Crystal & Symmetry & Functional & Density [g/cm3] & Energy relative to competing phases [meV per atom] & Cohesive energy per atom [eV per atom] & lab value \\
\hline
rubidium lutetium oxide (RbLuO2) & R-3m, #166 & DFT (r2SCAN) & 7.42 & -104 & 5.60 & density 7.6 g/cm³ \\